We ran PET-OMAD-S (machine-learned potential) on Cs2GeCl3I3 (space group R3m) (+1.5% uniaxial strain along [0001]) and found that its volume per atom is 37 Å³ per atom. We ran DFT-PBEsol on Zn5MgS6 (space group P3m1) and found that its volume per atom is 20 Å³ per atom. We ran r2SCAN+D3(BJ)+SOC on beta-Sn3N4 (space group P63/m) (started as P63) and found that its volume per atom is 16 Å³ per atom. When In2PAs (space group P-4m2) ((001) biaxial strain, ε = +3%) is calculated with GFN1-xTB (tight binding), the volume per atom is 28 Å³ per atom.